Simulation summary

| compound | space group | case | functional | remark | electron effective mass m* [mₑ] |
|---|---|---|---|---|---|
| ordered Zn0.5Hg0.5Se0.75S0.25 | Pm | - | DFT-r2SCAN | - | 0.06 |
| Hf4Pt4TlInSb2 | I-4 | - | DFT-r2SCAN | doubtful | 0.75 |
| Na2SnI4 | Cmmm | - | DFT-PBEsol | - | 0.43 |
| ordered PbS0.5Se0.5 | - | ultrathin sheet, biaxially strained in plane by -0.8% | DFT-r2SCAN | doubtful | 0.15 |
| half-Heusler TiPtGe | F-43m | +2.4% biaxial strain in the (110) plane | WC | doubtful | 0.52 |
| AuNCO | Cmcm | at 8 GPa | DFT (LDA) | doubtful | 0.20 |
| MgCdTe2 | Amm2 | - | DFT-r2SCAN | - | 0.18 |
| Ag4ZrTe4 | I-42m | - | DFT-r2SCAN | doubtful | 0.68 |